Computed values

Crystal	Case	Functional	Remark	Result
ZrO2 (polar orthorhombic, No. 29) doped with Zn and W on 3.12% and 3.12% of the cation sites respectively	stress-free, one quasi-random Zr30ZnWO64 cell, uniform polarization reversal with oxygen crossing the cation planes, through Pbcm	r2SCAN+rVV10	not checked against measurements	switching barrier Eb 126.2 meV per formula unit; energy of the switched state relative to the initial state, with the dopant sites unchanged -1.1 meV per formula unit; spontaneous polarization Ps (half the switched charge along c) 67.9 μC/cm2
strontium-doped Hf0.5Zr0.5O2 in the polar Pca2_1 phase, Sr on 3.12% of cation sites with compensating V_O on 1.56% of O sites	(001) film at 0% biaxial strain, one quasi-random Zr16Hf15SrO63 cell, uniform polarization reversal through the tetragonal structure	r2SCAN+rVV10	not checked against measurements	switching barrier Eb 58.6 meV per formula unit; energy of the switched state relative to the initial state, with the dopant sites unchanged 29.6 meV per formula unit; spontaneous polarization Ps (half the switched charge along c) 48.5 μC/cm2
wurtzite GaN alloyed with Zn and Si at 8.33% and 8.33% of the cation sites, respectively	(0001) film at -2% biaxial strain, one quasi-random Ga40Zn4Si4N48 cell, uniform polarization reversal through the layered hexagonal structure	r2SCAN meta-GGA	not checked against measurements	switching barrier Eb 637.3 meV per formula unit; energy of the switched state relative to the initial state, with the dopant sites unchanged 0.9 meV per formula unit; spontaneous polarization Ps (half the switched charge along c) 143.3 μC/cm2
wz-AlN with O impurities on 6.25% of anion lattice sites, compensated by vacancies on 2.08% of cation lattice sites	(0001) film at 0% biaxial strain, Al47N45O3 cell, lowest unconstrained path found for polarization reversal in 48 formula units	r2SCAN meta-GGA	not checked against measurements	switching barrier Eb 80.5 meV per formula unit
polar orthorhombic Hf0.75Zr0.25O2 with Ge substituting for 3.12% of the cations	stress-free, one quasi-random Hf23Zr8GeO64 cell, lowest unconstrained path found for polarization reversal in 32 formula units	DFT-LDA	not checked against measurements	switching barrier Eb 38.1 meV per formula unit
wurtzite AlN with Ca on 8.33% of the cation sites and Hf on 8.33% of the cation sites	(0001) film at +3% biaxial strain, one quasi-random Al40Ca4Hf4N48 cell, lowest unconstrained path found for polarization reversal in 48 formula units	DFT-LDA	not checked against measurements	switching barrier Eb 58.6 meV per formula unit
calcium-doped Hf0.5Zr0.5O2 in the polar Pca2_1 phase, Ca on 6.25% of cation sites with compensating V_O on 3.12% of O sites	(001) film at +2% biaxial strain, one quasi-random Hf15Zr15Ca2O62 cell, lowest unconstrained path found for polarization reversal in 32 formula units	DFT-LDA	not checked against measurements; its saddle is one of uniform reversal	switching barrier Eb 38.4 meV per formula unit
N,F-codoped polar orthorhombic HfO2 (Pca2_1) with N on 1.56% and F on 1.56% of the anion sites	stress-free, Hf32O62NF cell, uniform polarization reversal through the tetragonal structure	HSE06 on r2SCAN+rVV10 geometries	not checked against measurements	switching barrier Eb 81.4 meV per formula unit
polar orthorhombic ZrO2 with Ce substituting for 12.5% of the cations	(111) film at 0% biaxial strain, one quasi-random Zr28Ce4O64 cell, uniform polarization reversal through the tetragonal structure	DFT (PBEsol)	not checked against measurements	switching barrier Eb 22.9 meV per formula unit; energy of the switched state relative to the initial state, with the dopant sites unchanged 2.9 meV per formula unit; spontaneous polarization Ps (half the switched charge along c) 47.9 μC/cm2
wurtzite GaN with Ca on 16.7% of the cation sites and Zr on 16.7% of the cation sites	(0001) film at 0% biaxial strain, one quasi-random Ga32Ca8Zr8N48 cell, lowest unconstrained path found for polarization reversal in 48 formula units	r2SCAN+rVV10	not checked against measurements	switching barrier Eb 65.6 meV per formula unit
ZrO2 (polar orthorhombic, No. 29) doped with Ca and W on 6.25% and 6.25% of the cation sites respectively	stress-free, one quasi-random Zr28Ca2W2O64 cell, uniform polarization reversal with oxygen crossing the cation planes, through Pbcm	r2SCAN meta-GGA	not checked against measurements	switching barrier Eb 130.1 meV per formula unit; energy of the switched state relative to the initial state, with the dopant sites unchanged 0.7 meV per formula unit; spontaneous polarization Ps (half the switched charge along c) 69.2 μC/cm2
polar orthorhombic (Pca21) Hf0.75Zr0.25O2 with La on 12.5% of the cation sites and compensating vacancies on 3.12% of the O sites	stress-free, one quasi-random Hf21Zr7La4O62 cell, uniform polarization reversal with oxygen crossing the cation planes, through Pbcm	DFT-LDA	not checked against measurements; includes an atom's hop to another site	switching barrier Eb 164.9 meV per formula unit; energy of the switched state relative to the initial state, with the dopant sites unchanged 31.3 meV per formula unit; spontaneous polarization Ps (half the switched charge along c) 70.1 μC/cm2
zinc-doped ZrO2 in the polar Pca2_1 phase, Zn on 3.12% of cation sites with compensating V_O on 1.56% of O sites	(111) film at -2% biaxial strain, one quasi-random Zr31ZnO63 cell, uniform polarization reversal with oxygen crossing the cation planes, through Pbcm	DFT (PBEsol)	not checked against measurements	switching barrier Eb 114.0 meV per formula unit; energy of the switched state relative to the initial state, with the dopant sites unchanged 0.0 meV per formula unit; spontaneous polarization Ps (half the switched charge along c) 63.9 μC/cm2
polar orthorhombic (Pca21) HfO2 with In on 6.25% of the cation sites and compensating vacancies on 1.56% of the O sites	(111) film at +2% biaxial strain, one quasi-random Hf30In2O63 cell, lowest unconstrained path found for polarization reversal in 32 formula units	r2SCAN+rVV10	not checked against measurements	switching barrier Eb 32.2 meV per formula unit
wurtzite AlN alloyed with Mg and Ti at 16.7% and 16.7% of the cation sites, respectively	(0001) film at 0% biaxial strain, one quasi-random Al32Mg8Ti8N48 cell, uniform polarization reversal through the layered hexagonal structure	r2SCAN+rVV10	not checked against measurements	switching barrier Eb 253.0 meV per formula unit; energy of the switched state relative to the initial state, with the dopant sites unchanged -1.3 meV per formula unit; spontaneous polarization Ps (half the switched charge along c) 124.4 μC/cm2
wurtzite AlN alloyed with Ca and Zr at 16.7% and 16.7% of the cation sites, respectively	(0001) film at -3% biaxial strain, one quasi-random Al32Ca8Zr8N48 cell, lowest unconstrained path found for polarization reversal in 48 formula units	HSE06 on r2SCAN+rVV10 geometries	not checked against measurements	switching barrier Eb 33.0 meV per formula unit
polar orthorhombic (Pca21) Hf0.5Zr0.5O2 with Lu on 6.25% of the cation sites and compensating vacancies on 1.56% of the O sites	(111) film at +2% biaxial strain, one quasi-random Hf15Zr15Lu2O63 cell, lowest unconstrained path found for polarization reversal in 32 formula units	r2SCAN+rVV10	not checked against measurements	switching barrier Eb 23.1 meV per formula unit
ZrO2 (polar orthorhombic, No. 29) doped with Al and W on 6.25% and 3.12% of the cation sites respectively	stress-free, one quasi-random Zr29Al2WO64 cell, uniform polarization reversal with the polar and spacer layers swapping roles	HSE06 on r2SCAN+rVV10 geometries	not checked against measurements	switching barrier Eb 17.4 meV per formula unit
magnesium-doped Hf0.5Zr0.5O2 in the polar Pca2_1 phase, Mg on 6.25% of cation sites with compensating V_O on 3.12% of O sites	(111) film at 0% biaxial strain, one quasi-random Hf15Zr15Mg2O62 cell, lowest unconstrained path found for polarization reversal in 32 formula units	r2SCAN+rVV10	not checked against measurements	switching barrier Eb 26.4 meV per formula unit
strontium-doped ZrO2 in the polar Pca2_1 phase, Sr on 6.25% of cation sites with compensating V_O on 3.12% of O sites	(111) film at 0% biaxial strain, one quasi-random Zr30Sr2O62 cell, uniform polarization reversal with oxygen crossing the cation planes, through Pbcm	DFT-LDA	not checked against measurements	switching barrier Eb 123.2 meV per formula unit; energy of the switched state relative to the initial state, with the dopant sites unchanged 0.0 meV per formula unit; spontaneous polarization Ps (half the switched charge along c) 62.7 μC/cm2
holmium-doped Hf0.5Zr0.5O2 in the polar Pca2_1 phase, Ho on 6.25% of cation sites with compensating V_O on 1.56% of O sites	stress-free, one quasi-random Hf15Zr15Ho2O63 cell, uniform polarization reversal through the tetragonal structure	HSE06 on r2SCAN+rVV10 geometries	not checked against measurements	switching barrier Eb 45.2 meV per formula unit
strontium-doped HfO2 in the polar Pca2_1 phase, Sr on 6.25% of cation sites with compensating V_O on 3.12% of O sites	(111) film at 0% biaxial strain, one quasi-random Hf30Sr2O62 cell, uniform polarization reversal through the tetragonal structure	r2SCAN+rVV10	not checked against measurements; the tetragonal structure is distorted	switching barrier Eb 75.7 meV per formula unit; energy of the switched state relative to the initial state, with the dopant sites unchanged 74.1 meV per formula unit; spontaneous polarization Ps (half the switched charge along c) 41.5 μC/cm2; projection of the spontaneous electric polarisation onto the film normal 24.1 μC/cm2
wurtzite AlN with hafnium substituted on 6.25% of cation sites and a compensating cation-vacancy concentration of 2.08% of cation sites	(0001) film at 0% biaxial strain, one quasi-random Al44Hf3N48 cell, uniform polarization reversal through the layered hexagonal structure	r2SCAN+rVV10	not checked against measurements	switching barrier Eb 352.8 meV per formula unit; energy of the switched state relative to the initial state, with the dopant sites unchanged 2.5 meV per formula unit; spontaneous polarization Ps (half the switched charge along c) 128.3 μC/cm2
ZrO2 (polar orthorhombic, No. 29) doped with Al and Ta on 6.25% and 6.25% of the cation sites respectively	(001) film at 0% biaxial strain, one quasi-random Zr28Al2Ta2O64 cell, lowest unconstrained path found for polarization reversal in 32 formula units	DFT (PBEsol)	not checked against measurements	switching barrier Eb 22.5 meV per formula unit